sphalerite (zinc sulfide), chromium interstitial | DD-RSH-CAM | shortest Cr–S separation, defect charge +2 2.54 Å | shortest Cr–S separation, defect charge +1 2.40 Å